Simulation summary

Task: estimate the r2SCAN with HSE06's shift result for amorphous As18Ge16Se55Te11 (remark: a learned potential made the glass).
Answer: n(1550 nm) 2.831

Q: What does r2SCAN with HSE06's shift give for amorphous Sb–Te–Se (42 at.% Sb, 25 at.% Te and 33 at.% Se) (remark: a learned potential made the glass)?
A: The n(1550 nm) is 4.057.

Task: estimate the r2SCAN with HSE06's shift result for amorphous Ge–As–Te–Se (37 at.% Ge, 11 at.% As, 27 at.% Te and 25 at.% Se) (remark: a learned potential made the glass).
Answer: n(1550 nm) 3.763

Q: What does r2SCAN with HSE06's shift give for amorphous Sb20Ge8Se57Te15 (remark: a learned potential made the glass)?
A: The n(1550 nm) is 3.193.

Q: What does r2SCAN with HSE06's shift give for amorphous Sb51Si13Te36 (remark: a learned potential made the glass)?
A: The n(1550 nm) is 5.036.

Task: estimate the r2SCAN with HSE06's shift result for amorphous Ge–Sb–Se (17 at.% Ge, 35 at.% Sb and 48 at.% Se) (remark: a learned potential made the glass).
Answer: n(1550 nm) 3.705

Task: estimate the r2SCAN with HSE06's shift result for amorphous Ge–As–Te (24 at.% Ge, 42 at.% As and 34 at.% Te) (remark: a learned potential made the glass).
Answer: n(1550 nm) 4.269

Q: What does r2SCAN with HSE06's shift give for amorphous Ge–Sb–Te–Se (39 at.% Ge, 19 at.% Sb, 22 at.% Te and 20 at.% Se) (remark: a learned potential made the glass)?
A: The n(1550 nm) is 4.595.

Task: estimate the r2SCAN with HSE06's shift result for amorphous AgGaSe (atomic ratio Ag:Ga:Se = 25:25:50) (remark: a learned potential made the glass).
Answer: n(1550 nm) 2.731